crystal	system	method	remark	result
dissociative electron ionization of gas-phase MoCl5(py) in which the charge goes to the released pyridine, with neutral MoCl5 and 2 outgoing electrons	py: pyridine	PBE0-D3(BJ)//ωB97X-D3(BJ)	not checked against measurements	reaction threshold energy from thermochemistry at 0 K 10.06 eV
amorphous GeS2	one NH3 molecule, at one cell's lowest site, centred 2.81 Å from the nearest atom of the undisturbed glass, closest contact N to Ge 2.00 Å	r2SCAN+rVV10	not checked against measurements; a learned potential made the glass; bonds of the glass change	incorporation energy relative to the isolated gas species (negative if bound) -1.26 eV; ZPE correction to the solution energy 0.13 eV
hydroxylated anatase TiO2(001) at a terminal OH coverage of 4.7 nm⁻²	surface O atom (bonded to Ti, and to Ti of the adsorbate; accepting an H bond from O; 0.1 Å above the adsorbate-free surface's top heavy atom) beside the adsorbed product of the step O-H* + Ti(C5Me5)(OMe)3 → O-Ti(C5Me5)(OMe)2* + MeOH, coverage 0.78 per nm²	HSE06 ΔSCF on r2SCAN+rVV10 geometries	its lab check passed, but had no case like this; the real surface's full reconstruction is left out; the product may have lower forms	BE(O 1s) relative to E_vac of the surface prior to adsorption (single-line experimental calibration) 535.67 eV; O 1s relative binding energy (substrate line set to zero) -0.08 eV
reaction Ni(CH2CHCH2)(Cp)* → Ni(CH2CCH2)(Cp)* + H* on Si-terminated NiSi2(111) precovered with 5.2 I per nm²	1.15 nm² cell	r2SCAN+rVV10//rev-vdW-DF2	the same calculation in rev-vdW-DF2 missed its lab check on clean surfaces' barriers	energy barrier for the surface reaction from the adsorbed initial state 1.00 eV